RbLiO (Pnma, orthorhombic), substitutional Se impurity at the O site, 1/8 substitution / WC / computed largest gap near E<sub>F</sub>: 2.082 eV / computed E<sub>gap</sub> (HOMO-LUMO): 2.082 eV